First-principles data

Calculations on Mn(In) in ordered In₀.₂₅Al₀.₇₅P [P4̄3m] (ordered alloy, chemical potentials referenced to the elemental phases) with rev-vdW-DF2 with HSE06 band edges (remark: not checked against measurements) yield a formation energy with Fermi level in mid gap of 0.74 eV and a most stable charge with Fermi level in mid gap of -1 e.
With hybrid DFT (HSE06), we obtain for C(As) in ordered AlSb₀.₅As₀.₅ [P4̄m2] (ordered alloy, chemical potentials referenced to the elemental phases) (remark: not checked against measurements) a formation energy with Fermi level in mid gap of 2.38 eV, a most stable charge with Fermi level in mid gap of -1 e, a formation energy with Fermi level at valence band top (charge 0) of 2.96 eV and a formation energy with Fermi level at valence band top (charge -1) of 3.05 eV.
With r2SCAN with HSE06 band edges, we obtain for I(C) in carbon [Fd3̄m] (using elemental reference phases for the atomic chemical potentials) (remark: not checked against measurements) a formation energy with Fermi level in mid gap of 23.42 eV and a most stable charge with Fermi level in mid gap of 1 e.
Calculations on Ir(Ga) in CuAu-ordered Ga₀.₅Al₀.₅As (ordered alloy, chemical potentials referenced to the elemental phases) with hybrid DFT (HSE06) (remark: a hybrid suits this metal reservoir poorly; not checked against measurements) yield a formation energy with Fermi level in mid gap of 2.52 eV, a most stable charge with Fermi level in mid gap of 0.00 e, a formation energy with Fermi level at valence band top (charge +2) of 1.72 eV, a formation energy with Fermi level at valence band top (charge +1) of 1.90 eV, a formation energy with Fermi level at valence band top (charge 0) of 2.52 eV and a formation energy with Fermi level at valence band top (charge -1) of 3.53 eV.
Calculations on Pb on Ce's site in ceria (CeO2) [Fm-3m] (with the pure elements as reservoirs) with r2SCAN with HSE06 band edges (remark: not checked against measurements) yield a formation energy with Fermi level in mid gap of 9.25 eV and a most stable charge with Fermi level in mid gap of 0.00 e.
With hybrid DFT (HSE06), we obtain for interstitial Ru in 2H-MoTe2 [P63/mmc] (with the pure elements as reservoirs) (remark: a lower state may be missing; a hybrid suits this metal reservoir poorly; not checked against measurements) a formation energy with Fermi level in mid gap of 1.61 eV, a most stable charge with Fermi level in mid gap of 0.00 e, a formation energy with Fermi level at valence band top (charge +1) of 1.24 eV, a formation energy with Fermi level at valence band top (charge 0) of 1.61 eV, a formation energy with Fermi level at valence band top (charge -1) of 2.42 eV and a formation energy with Fermi level at valence band top (charge -2) of 3.62 eV.
Calculations on Li(Al) in Al₇BN₈ [Cm] (ordered alloy, 4b site with 4 N nearest neighbors at an average distance of 1.90 Å, chemical potentials set to those of the pure elements) with r2SCAN with HSE06 band edges (remark: a lower state may be missing; not checked against measurements) yield a formation energy with Fermi level in mid gap of 3.42 eV and a most stable charge with Fermi level in mid gap of -2 e.
Calculations on Se(O) in antiferroelectric lead(II) zirconate (Wyckoff 4f site, coordinated by 2 Zr at an average distance of 2.05 Å, chemical potentials of the pure elemental phases) with hybrid DFT (HSE06) (remark: a lower state may be missing; not checked against measurements) yield a formation energy with Fermi level in mid gap of 3.92 eV, a most stable charge with Fermi level in mid gap of 0.00 e, a formation energy with Fermi level at valence band top (charge 0) of 3.92 eV and a formation energy with Fermi level at valence band top (charge -4) of 18.47 eV.
With r2SCAN with HSE06 band edges, we obtain for Cd(Ti) in tetragonal perovskite lead(II) titanate (using elemental reference phases for the atomic chemical potentials) (remark: not checked against measurements) a formation energy with Fermi level in mid gap of 6.51 eV and a most stable charge with Fermi level in mid gap of -2 e.
Calculations on W(Mg) in ordered Mg₀.₅Zn₀.₅Se [P4̄m2] (ordered alloy, chemical potentials referenced to the elemental phases) with r2SCAN+rVV10 with HSE06 band edges (remark: not checked against measurements) yield a formation energy with Fermi level in mid gap of 5.28 eV and a most stable charge with Fermi level in mid gap of 2 e.
Calculations on W(Al) in ordered Ga₀.₈₇₅Al₀.₁₂₅As [F4̄3m] (ordered alloy, chemical potentials referenced to the elemental phases) with hybrid DFT (HSE06) (remark: a hybrid suits this metal reservoir poorly; not checked against measurements) yield a formation energy with Fermi level in mid gap of 3.89 eV, a most stable charge with Fermi level in mid gap of 1 e, a formation energy with Fermi level at valence band top (charge +1) of 3.15 eV, a formation energy with Fermi level at valence band top (charge 0) of 4.10 eV and a formation energy with Fermi level at valence band top (charge -1) of 5.50 eV.
With hybrid DFT (HSE06), we obtain for P(Mg) in ordered Mg₀.₁₂₅Zn₀.₈₇₅Se [F4̄3m] (ordered alloy, chemical potentials referenced to the elemental phases) (remark: not checked against measurements) a formation energy with Fermi level in mid gap of 4.68 eV, a most stable charge with Fermi level in mid gap of 1 e, a formation energy with Fermi level at valence band top (charge +3) of 2.35 eV, a formation energy with Fermi level at valence band top (charge +2) of 2.86 eV, a formation energy with Fermi level at valence band top (charge +1) of 3.44 eV and a formation energy with Fermi level at valence band top (charge 0) of 5.13 eV.